Computed values

GeSe glass, reaction Ge-Se + CH3OH → Ge-OCH3 + H-Se of one molecule with one Ge-Se bond, at one 2.42 Å bond picked as typical, with the attacked Ge bonded to 3 Se and 1 Ge, and the leaving Se to 2 Ge at an angle of 93° to the bond, with the molecule beside it, before it reacts by r2SCAN+rVV10 (remark: a learned potential made the glass) => Bader charge on Ge at the site of attack 0.65 e, net atomic charge of the leaving Se from Bader analysis -0.57 e, atoms-in-molecules (AIM) net charge of the molecule's oxygen -1.22 e, Bader charge on the transferred H atom 0.61 e
GeSe₂ glass, reaction Ge-Se + HCl → Ge-Cl + H-Se of one molecule with one Ge-Se bond, with the molecule sitting beside a single 2.4 Å bond picked because its product lies low, unreacted, with 4 Se on the attacked Ge and 2 Ge on the leaving Se at 79° to the bond by r2SCAN+rVV10 (remark: a learned potential made the glass) => Bader charge on Ge at the site of attack 0.99 e, net atomic charge of the leaving Se from Bader analysis -0.52 e, atoms-in-molecules (AIM) net charge of the molecule's chlorine -0.36 e, Bader charge on the transferred H atom 0.32 e
GeS₂ glass, reaction Ge-S + NH3 → Ge-NH2 + H-S of one molecule with one Ge-S bond, before the reactant molecule is introduced, at a 2.21 Å bond chosen as representative, target Ge bound to 4 S, leaving-group S shared by 2 Ge with a bridging angle of 99° by r2SCAN+rVV10 (remark: a learned potential made the glass) => Bader charge on Ge at the site of attack 1.40 e, net atomic charge of the leaving S from Bader analysis -0.69 e